First-principles data

r2SCAN with HSE06's shift gives amorphous Hf78La22 oxynitride with 44% N (remark: a learned potential made the glass) a calculated optical band gap (Tauc) of 3.379 eV and a refractive index (633 nm) of 2.385.
r2SCAN with HSE06's shift gives (CaO)0.36(Al2O3)0.163(SiO2)0.256(GeO2)0.221 glass (remark: a learned potential made the glass) a calculated optical band gap (Tauc) of 5.185 eV and a refractive index (633 nm) of 1.653.
r2SCAN with HSE06's shift predicts that (HfO2)0.839(La2O3)0.075(SiO2)0.086 glass (remark: a learned potential made the glass) has a calculated optical band gap (Tauc) of 5.577 eV and a refractive index (633 nm) of 2.028.
r2SCAN with HSE06's shift predicts that (B2O3)0.333(SiO2)0.667 glass (remark: a learned potential made the glass) has a calculated optical band gap (Tauc) of 8.157 eV and a refractive index (633 nm) of 1.462.
r2SCAN with HSE06's shift predicts that Ge25Te30Se45 glass (remark: a learned potential made the glass; this method failed a lab check: Tauc gap, between like materials) has a calculated optical band gap (Tauc) of 1.195 eV.
r2SCAN with HSE06's shift gives (Y2O3)0.441(HfO2)0.425(Al2O3)0.094(Ta2O5)0.039 glass (remark: a learned potential made the glass) a calculated optical band gap (Tauc) of 5.305 eV and a refractive index (633 nm) of 1.993.
r2SCAN with HSE06's shift predicts that Ge49Sb14Se37 glass (remark: a learned potential made the glass; this method failed a lab check: Tauc gap, between like materials) has a calculated optical band gap (Tauc) of 0.588 eV.
r2SCAN with HSE06's shift gives amorphous Ge8As7Se78S7 (remark: a learned potential made the glass; this method failed a lab check: Tauc gap, between like materials) a calculated optical band gap (Tauc) of 1.545 eV.